Computed values

PBE0@PBE predicts that a sheet of AsSbSe2Te has a calculated E_gap of 1.83 eV.
PBE+D3(BJ) gives ReMo2S6 [Cm, no. 8] (-3% biaxial strain in the (001) plane) an a of 15.83 angstrom, a lattice parameter b of 3.038 angstrom, a unit-cell parameter c of 6.351 angstrom, a ρ of 6.450 g/cm³, an average nearest-neighbor distance of 2.386 angstrom and a minimum distance from Mo to its nearest neighbors of 2.390 angstrom.
PBE predicts that Co3FeNb3B7 [Cmcm, no. 63] has a ΔHf of -0.60 eV/atom.
r2SCAN predicts that GaInCu2O4 [C2/m, no. 12] (-1% uniaxial strain along [001]) has a largest Ga–ligand distance in the first coordination shell of 2.038 angstrom and a ⟨ε⊥⟩ of 0.259 %.
WC predicts that B2NAs [P-4m2, no. 115] (-1% uniaxial strain along [001]) has a volume of 9.5 Å3/atom.
PBE gives CoRhRuTa [Pmmm, no. 47] (-1.5% uniaxial strain along [010]) a calculated E_gap of 0.00 eV.
LDA predicts that cristobalite SiO2 [P41212, no. 92] (+2% biaxial strain in the (110) plane) has a hole effective mass (harmonic mean over directions) of 1.785 m_e.
GW (G0W0@PBE) predicts that BiPSeTe2 [R3m, no. 160] (remark: doubtful: the step to a band edge, which was taken from another method's bands, may not hold here) has a calculated E_gap of 0.00 eV.